Calculated properties

gas-phase dissociative ionization e⁻ + TiCp(OMe)2 → Ti(OMe)2 + Cp⁺ + 2 e⁻ / ωB97M-V//ωB97X-D3(BJ) (remark: not checked against measurements) / thermochemical threshold at 0 K: 12.34 eV
TaCl3(NH2)⁻ formation by gas-phase elimination of atomic Cl from TaCl4(NH2)⁻ / ωB97M-V//ωB97X-D3(BJ) (remark: not checked against measurements; spin-contaminated) / dissociation energy at 0 K: 4.71 eV
pristine CoSi2(111) terminated by a complete Si–Co–Si triple layer, C atom (in C4H10Ga; bonded to 2 H, C and Ga; one of 2 alike) of reacted GaEt3 (split into C4H10Ga (on Co and Si) and C2H5 (on Si)), 0.91 nm⁻² coverage / RPBE ΔSCF on r2SCAN+rVV10 geometries (remark: not checked against measurements; other products may be lower) / core-level C 1s binding-energy shift (relative to C bonded to 2 H, C and Ga in gaseous GaEt3, after adding the adsorbate-free surface's work function): -1.39 eV
Rh(111) with 4.0 Br/nm² on the terrace, etch step *RhBr + *Br → RhBr2(g) (the Rh is an adatom, and takes Br from the terrace), 0.99 nm² surface cell / rev-vdW-DF2//r2SCAN+rVV10 (remark: not checked against measurements; its electronic state is in doubt; r2SCAN+rVV10's magnetism here may be an artefact; the open-shell product is less sure) / product desorption energy: 4.44 eV / E_des of the product from its lowest-energy adsorbed state found: 4.53 eV
ligand exchange reaction [Ru(H2O)6]³⁺ + H2NSO3⁻ → [Ru(H2NSO3)(H2O)5]²⁺ + H2O in water, ligand, in any protonation state: sulfamate / r2SCAN-D4/SMD//B3LYP-D4 with no outer waters (remark: the same calculation in ωB97M-V/SMD missed its lab check; the method's mean absolute error on like measurements is 8.8 log units) / log₁₀ K_bind (25 °C): 12.2
the aqueous cleavage of the Si-O bond of Si(OH)3-OSi(OH)3 (a cluster model of SiO2) by HF2⁻, 4 further explicit waters, etchant at 1 mol/L, an alternative to the lowest path found, associative path / ωB97M-V/C-PCM//B3LYP-D4 (remark: this method missed its lab check) / overall free-energy barrier ΔG‡ (25 °C, largest climb from the reactants or any earlier minimum): 43.8 kJ mol⁻¹
F atom loss from gaseous CF3CF2CHF2 to form CHF2CFCF3, parent molecule: 1,1,1,2,2,3,3-heptafluoropropane / B2GP-PLYP-D3(BJ)//ωB97X-D3(BJ) (remark: not checked against measurements) / dissociation energy at 0 K: 4.87 eV
amorphous-state HfOF2, ligand transfer F* + AlCl(CH3)2 → CH3* + AlFCl(CH3), which hands CH3 to a top Hf atom (originally bonded to 6 F), 1.39 nm² surface cell / r2SCAN+rVV10 (remark: one site of one small amorphous model) / C-Hf separation at the saddle point (bond formed in the reaction): 2.28 Å / Al-F separation at the saddle point (bond formed in the reaction): 1.76 Å / Al-C separation at the saddle point (bond broken in the reaction): 2.28 Å / F-Hf separation at the saddle point (bond broken in the reaction): 2.12 Å / lower bound on the magnitude of the transition-state imaginary frequency: 69 cm⁻¹
diamond cubic Si [Fd-3m], interstitial H next to interstitial N, charge 0, atom: Si with 1 N at 1.71 Å and 3 Si at 2.32 to 2.34 Å, 1.7 Å from the defect / HSE06 ΔSCF on r2SCAN geometries (remark: such values missed their lab check; one k-point can split like atoms by about 0.3 eV; the frozen core may make Si's shifts 10 to 20% too large) / Si 2p core-level shift relative to the perfect crystal: 0.15 eV
gaseous Mn(dmae)2, dmae: 2-dimethylaminoethoxo / PBE0-D3(BJ) / energy of the quartet relative to the sextet: 73.0 kJ/mol
Ca (single atom) / free-standing pristine 1L 1H-WS2 / r2SCAN+rVV10 (remark: not checked against measurements; assumes that the spin changes freely) / activation energy for penetration of the sheet from the site where it lands: 7.34 eV
AlN(0001), with NH2 on three in four of the top Al atoms and NH3 on the rest, trichloro(cyclopentadienyl)hafnium adsorbed, 1.00 nm² cell, gas at 10 Pa / transition-state theory on r2SCAN+rVV10 (remark: not checked against measurements; the polar slab has an unscreened field) / log₁₀ of the equilibrium fractional surface coverage of the undissociated molecule at 250 °C, reactions excluded: -8.2